Calculated properties

Crystal & System & Theory & Remark & Minimum bond distance r_min(Si–Ni) [Å] & Length of the longest silicon–nickel bond [Å] & Bond length d(Si-Si) [Å] & Si(surface)-N(adsorbate) bond distance [Å] \\
\hline
bare, unpassivated NiSi(010) (space group No. 62, Pnma setting, b shortest) & surface Si atom (bonded to 4 Ni and Si, and to N of the adsorbate; 0.1 Å above the adsorbate-free surface's top heavy atom; one of 2 alike) beside intact adsorbed Hf(NEtMe)4, coverage 0.44 per nm² & r²SCAN+rVV10 & the thin slab distorts; the surface is metastable, as it has a lower form & 2.25 & 2.36 & 2.56 & 1.93 \\